Simulation summary

4H-CSi in P63mc, Mo interstitial (Mo(i)), 4H polytype, neutral, 1e20 defects/cm³, averaged over directions | PBEsol (partly with r²SCAN force constants) + T-matrix and Boltzmann transport (remark: the same calculation in r2SCAN missed its lab check; from a small supercell, whose images affect the defect strongly; the force constants are rough) | lattice thermal conductivity at 300 K (free paths limited by boundaries to 20 nm): 20.3 W/(m K) | lattice thermal conductivity at 300 K (free paths limited by boundaries to 100 nm): 38.0 W/(m K) | lattice thermal conductivity at 300 K (free paths limited by boundaries to 1000 nm): 65.3 W/(m K)